DFT results

Calculations on interstitial H in amorphous InGaZnO4 (168-atom sample no. 8) with HSE (remark: a learned potential made the glass; not checked against measurements; the RPA puts such levels lower in energy) yield a transition level below conduction band (+1/-1, between each charge's most stable site, counting only the hydride at -1) of -0.90 eV and a transition level below conduction band (+1/-1, between each charge's most stable site) of -0.65 eV.